DFT results

Compound; System; Functional; Remark; Normal component of the electric field within the film (negative if directed against the polarisation) [MV/cm]
ferroelectric Pca2_1 Hf0.5Zr0.5O2(001) film sandwiched between V(111) electrodes under short-circuit conditions; 8 cation planes thick, ordered alloy, bcc V strained to fit the film, abrupt single-domain model, polarization counted from cubic fluorite; LDA on r2SCAN+rVV10 geometries; "not checked against measurements; an electrode reconstructed"; 1.1
MFM capacitor at V = 0 (film: Pca21 Hf0.5Zr0.5O2 (001), both electrodes: TiN (111) with Ti termination); 8 cation planes thick, ordered alloy, rock-salt TiN strained to fit the film, single domain, polarization counted from cubic fluorite, with Ge in place of all the outermost cations at its top interface, polarized away from the top interface; RPBE on r2SCAN+rVV10 geometries; "not checked against measurements; an interface reacted; the film became distorted at an interface"; -10.0
ferroelectric Pca2_1 Hf0.5Zr0.5O2(001) film sandwiched between Mo(110) electrodes under short-circuit conditions; 8 cation planes thick, ordered alloy, bcc Mo strained to fit the film, abrupt single-domain model, polarization counted from cubic fluorite, with Al in place of the metal of the electrode's first plane at its top interface, polarized away from the top interface; LDA on r2SCAN+rVV10 geometries; "not checked against measurements; an electrode reconstructed"; 1.2
tetragonal (P4mm) BaTiO3(001) sandwiched between short-circuited Al(001) electrodes; 17 cation planes thick, ending in BaO, fcc Al strained to fit the film, started as one domain, polarity named as it started; LDA on r2SCAN+rVV10 geometries; "not checked against measurements; the film split into two opposed domains, so its polarization and field are only means; an electrode reconstructed; sensitive to spin; carriers spilled into the film in r2SCAN+rVV10, so barriers and fields reflect a pinned band edge, not the interface; rough, as the potential in the film isn't linear"; 0.0
wurtzite Al0.67Sc0.33N(0001) capacitor with short-circuited Mo(110) electrodes; 8 cation planes thick, ordered alloy with zigzag chains of the rarer cation, at -1% biaxial strain, bcc Mo strained to fit the film, abrupt single-domain model; TASK on r2SCAN+rVV10 geometries; "not checked against measurements; the electrode is strained by up to 5.3%"; -0.7
IrAl(001)/PbZr0.5Ti0.5O3(001)/IrAl(001) capacitor (P4mm film, Ir-terminated electrodes) under short-circuit boundary conditions; 17 cation planes thick, ending in PbO, ordered alloy, CsCl-type IrAl strained to fit the film, abrupt single-domain model; r2SCAN+rVV10; "not checked against measurements; the electrode is strained by up to 5.7%"; 0.5
ferroelectric Pca2_1 Hf0.5Zr0.5O2(111) film sandwiched between Ru(0001) electrodes under short-circuit conditions; 6 cation planes thick, ordered alloy, hcp Ru strained to fit the film, abrupt single-domain model, polarization counted from cubic fluorite, with V in place of all the outermost cations and 1/2 O added for each outermost cation at its top interface, polarized away from the top interface; RPBE on r2SCAN+rVV10 geometries; "not checked against measurements; sensitive to spin"; -0.1
FE Hf0.5Zr0.5O2(001) (Pca2_1) between Si-terminated CoSi2(001) plates with no voltage across them; 8 cation planes thick, ordered alloy, fluorite-type CoSi2 strained to fit the film, abrupt single-domain model, polarization counted from cubic fluorite, with 1/2 O removed and 1/2 F added for each outermost cation at its top interface, polarized toward the top interface; LDA on r2SCAN+rVV10 geometries; "not checked against measurements; the electrode is strained by up to 5.1%"; 1.4
a shorted capacitor of polar (Pca21) Hf0.5Zr0.5O2 (001) between Ta-ended TaN(111) electrodes; 8 cation planes thick, ordered alloy, rock-salt TaN strained to fit the film, abrupt single-domain model, polarization counted from cubic fluorite, with 1/2 O removed for each outermost cation at its top interface, polarized toward the top interface; PBEsol on r2SCAN+rVV10 geometries; "not checked against measurements; an electrode reconstructed"; -1.8
a shorted capacitor of polar (Pca21) Hf0.5Zr0.5O2 (001) between RuAl(110) electrodes; 8 cation planes thick, ordered alloy, CsCl-type RuAl strained to fit the film, abrupt single-domain model, polarization counted from cubic fluorite, with 1 O added for each outermost cation at its top interface, polarized away from the top interface; RPBE on r2SCAN+rVV10 geometries; "not checked against measurements; an electrode reconstructed"; 0.5
ferroelectric Pca2_1 Hf0.5Zr0.5O2(001) film sandwiched between W(110) electrodes under short-circuit conditions; 8 cation planes thick, ordered alloy, bcc W strained to fit the film, abrupt single-domain model, polarization counted from cubic fluorite, with 1/2 H added for each outermost cation at its top interface, polarized away from the top interface; PBEsol on r2SCAN+rVV10 geometries; not checked against measurements; 1.4
wurtzite AlN(0001) capacitor with short-circuited Ni(001) electrodes; 8 cation planes thick, fcc Ni strained to fit the film, abrupt single-domain model; PBEsol on r2SCAN+rVV10 geometries; "not checked against measurements; the electrode is strained by up to 5.8%"; 0.6